Simulation summary

A chlorine interstitial in Al₆Re (Cmcm) was studied in r2SCAN (remark: a host atom left its site as it relaxed), where its relaxation volume (224-site supercell) equals 15.8 Å³ and its distance from the defect atom to the nearest Al atom equals 2.26 Å.
COOH on Cp-precovered Ir(111) (1.9 Cp/nm²) (lateral cell area: 1.61 nm²) was studied in r2SCAN+rVV10//rev-vdW-DF2 (remark: the same calculation in rev-vdW-DF2 missed its lab check on clean surfaces; the layer has a lower arrangement that the search missed), where its formation energy (against H2O(g), CH4(g) and H2(g)) equals 1.05 eV.